DFT results

compound; space group; case; theory; magnetic moment [μB per atom]
NaMg14V; P-6m2, #187; under biaxial strain of +0.8% in the (0001) plane; DFT-PBEsol; 0.20